{"formula": "Pu1 Si3", "sg": "Pm-3m", "xc": "DFT-PBEsol", "remark": "not the ground state", "lowest optical phonon at the zone centre (negative if imaginary) [cm⁻¹]": 166.0}
{"formula": "Na1 O2 Tb1", "sg": "R-3m", "xc": "DFT-PBEsol", "density [g/cm³]": 6.402, "mean distance to the nearest neighbour [Å]": 2.351, "lattice constant a [Å]": 3.409, "lattice constant c [Å]": 16.54, "mean distance from the O site to its 6 nearest neighbours [Å]": 2.409}
{"formula": "Br1 N3", "sg": "Cmc2_1", "case": "external pressure of 4 GPa", "xc": "r²SCAN+D3(BJ)", "volume [Å³/atom]": 14.7}
{"formula": "Na2LiVH6", "sg": "Fm-3m", "xc": "DFT-PBEsol", "density [g/cm³]": 1.813, "mean distance to the nearest neighbour [Å]": 1.952, "lattice constant a [Å]": 7.384, "mean distance from the V site to its 6 nearest neighbours [Å]": 1.768}
{"formula": "Cs1 K2 O2 Rh1", "sg": "I4/mmm", "xc": "DFT-HSE06", "volume [Å³/atom]": 24.1}
{"formula": "Ag2 Cd1 S2 Se2 Si1", "sg": "C2", "xc": "r²SCAN+D3(BJ)", "mean electron effective mass [m_e]": 0.17}
{"formula": "Ag3 Al4 Ir6 Rh3", "sg": "Cm", "xc": "DFT-r2SCAN", "volume [Å³/atom]": 14.5}
{"formula": "Cl2 Cs1 Hg1 N1 O3", "sg": "P6_3/mmc", "case": "(10-10) in-plane biaxial strain of +1%", "xc": "MACE-MPA-0 (machine-learned potential)", "volume [Å³/atom]": 23.7}
{"formula": "Cu4 Pd1", "sg": "P4_2/m", "case": "(001) in-plane biaxial strain of +2.4%", "xc": "DFT-HSE06", "density of states within about 0.4 eV of the Fermi level [states/eV per atom]": 0.214}
{"formula": "Cu1 F6 Pb1", "sg": "R-3", "xc": "N12", "net magnetic moment [μB/atom]": 0.12}
{"formula": "Al1 Co5", "sg": "P4/mmm", "xc": "PBEsol+DMFT", "largest lasting moment of a d shell in the paramagnet [μB]": 1.186, "largest instantaneous moment of a d shell [μB]": 1.721, "mass enhancement of the quasiparticles": 3.223}
{"formula": "4H-SnS2", "case": "uniaxial strain ∥ [11-20]: +1%", "xc": "r²SCAN+D3(BJ)", "volume [Å³/atom]": 23.1}